Formula & Space group & Method & Remark & Result \\
\hline
HfSi6C7 & Imm2 & DFT (r2SCAN) & - & m$_{h}$* (harmonic average over directions) 0.674 m₀ \\
RbOsF$_{6}$ & R-3m & DFT (r2SCAN) & - & Voigt–Reuss–Hill shear modulus 9.02 GPa; E$_{Hill}$ 23.73 GPa; elastic tensor component C$_{11}$ 43.70 GPa; elastic tensor component C$_{12}$ 17.43 GPa; elastic tensor component C$_{13}$ 7.50 GPa; elastic tensor component C$_{33}$ 41.85 GPa \\
LaScAl$_{2}$O$_{6}$ & Imm2 & DFT (r2SCAN) & - & conduction-band effective mass 1.63 m₀ \\
SbAl$_{7}$As$_{8}$ & Pmm2 & PBEsol+D3(BJ) & doubtful: it includes the strain energy of another functional's geometry & formation energy from the elements -0.20 eV atom⁻¹ \\